| Compound | Space group | experiment | Method | Result |
|---|---|---|---|---|
| Sr4Sn2BiSbP4 | I4mm | - | DFT-PBE | mass density 4.884 g/cm³; ⟨d$_{NN}$⟩ 2.693 Å; lattice constant a 6.266 Å; c-axis length 18.05 Å; avg. NN distance (Bi) 2.574 Å; avg. NN distance (Sb) 2.482 Å |
| Si2GeC | P-4m2 | - | DFT-PBE | mass density 3.825 g/cm³; ⟨d$_{NN}$⟩ 2.078 Å; mean bond length at the Ge site for 4-fold coordination 2.330 Å; mean bond length at the C site for 4-fold coordination 1.995 Å |
| Ga2Al2SbAs3 | Pm | - | DFT-PBE | mass density 4.464 g/cm³; ⟨d$_{NN}$⟩ 2.509 Å; lattice constant a 7.166 Å; b-axis lattice constant 4.142 Å; c-axis length 7.172 Å; angle β between the conventional lattice vectors a and c 109.3 ° |
| trigonal Si$_{4}$C$_{3}$Sn | No. 156 | - | DFT-PBE | mass density 4.103 g/cm³; ⟨d$_{NN}$⟩ 1.967 Å; mean bond length at the C site for 4-fold coordination 1.830 Å |
| monoclinic Al$_{6}$P$_{2}$As$_{3}$Sb | No. 8 | - | DFT-r2SCAN | mass density 3.429 g/cm³; ⟨d$_{NN}$⟩ 2.424 Å; lattice constant a 17.50 Å; b-axis lattice constant 4.024 Å; c-axis length 8.062 Å; angle β between the conventional lattice vectors a and c 103.3 ° |
| triclinic Mo$_{2}$WReP$_{4}$As$_{4}$ | No. 1 | - | DFT-PBEsol | mass density 8.783 g/cm³; ⟨d$_{NN}$⟩ 2.356 Å; lattice constant a 5.922 Å; b-axis lattice constant 6.074 Å; c-axis length 6.076 Å; mean bond length at the W site for 7-fold coordination 2.523 Å |
| cubic NbKO$_{3}$ | - | density 4.634 g/cm³ (cubic perovskite, calculated from crystal structure), a = 4.021 Å (cubic perovskite, high-temperature cubic phase) | DFT-PBEsol | mass density 4.722 g/cm³; ⟨d$_{NN}$⟩ 2.158 Å; lattice constant a 3.985 Å; mean bond length at the K site for 8-fold coordination 2.818 Å |
| tetragonal ordered Sn$_{0.5}$Si$_{0.5}$C | No. 115 | - | DFT-PBE | mass density 5.380 g/cm³; ⟨d$_{NN}$⟩ 1.997 Å; mean bond length at the Si site for 4-fold coordination 1.943 Å; mean bond length at the Sn site for 4-fold coordination 2.160 Å |
| MgZn2Si3N6 | Cm | - | PBE+D3(BJ) | mass density 4.230 g/cm³; ⟨d$_{NN}$⟩ 1.779 Å; lattice constant a 5.292 Å; b-axis lattice constant 9.164 Å; c-axis length 5.525 Å; angle β between the conventional lattice vectors a and c 108.6 ° |
| Ti2FeNi3O8 | C2/m | - | DFT-PBEsol | mass density 5.313 g/cm³; ⟨d$_{NN}$⟩ 1.934 Å; lattice constant a 10.06 Å; b-axis lattice constant 5.872 Å; c-axis length 5.669 Å; angle β between the conventional lattice vectors a and c 121.8 ° |
| rhombohedral Pb$_{2}$CdMg$_{3}$O$_{8}$ | No. 166 | - | DFT (LDA) | mass density 7.040 g/cm³; ⟨d$_{NN}$⟩ 2.078 Å; lattice constant a 6.248 Å; c-axis length 15.23 Å; mean bond length at the Cd site for 6-fold coordination 2.221 Å; mean bond length at the Mg site for 6-fold coordination 2.083 Å |
| Hf3ZrNi7Ge6 | R-3m | - | DFT-PBE | mass density 9.836 g/cm³; ⟨d$_{NN}$⟩ 2.540 Å; lattice constant a 11.26 Å; c-axis length 6.797 Å; mean bond length at the Hf site for 12-fold coordination 2.819 Å; mean bond length at the Zr site for 12-fold coordination 2.844 Å |
| monoclinic ordered Ge$_{0.375}$Sn$_{0.5}$Si$_{0.125}$ | No. 8 | - | DFT-PBE | mass density 4.792 g/cm³; ⟨d$_{NN}$⟩ 2.609 Å; lattice constant a 10.96 Å; b-axis lattice constant 4.361 Å; c-axis length 10.45 Å; angle β between the conventional lattice vectors a and c 90.09 ° |
| cubic AgLi$_{3}$Cl$_{4}$ | No. 221 | - | DFT-PBEsol | mass density 3.116 g/cm³; ⟨d$_{NN}$⟩ 2.622 Å; lattice constant a 5.243 Å; mean bond length at the Li site for 6-fold coordination 2.622 Å; mean bond length at the Ag site for 6-fold coordination 2.622 Å |
| trigonal Na$_{2}$SeO$_{3}$ | No. 150 | Na2SeO3 (monoclinic, P21/c): density 3.4 g/cm³ | DFT-PBEsol | mass density 3.382 g/cm³; ⟨d$_{NN}$⟩ 1.939 Å; lattice constant a 5.576 Å; c-axis length 6.306 Å; mean bond length at the Se site for 3-fold coordination 1.705 Å |
| CsKCl2 | C2/m | - | DFT (LDA) | mass density 3.541 g/cm³; ⟨d$_{NN}$⟩ 3.332 Å; mean bond length at the K site for 8-fold coordination 3.332 Å; mean bond length at the Cs site for 8-fold coordination 3.332 Å |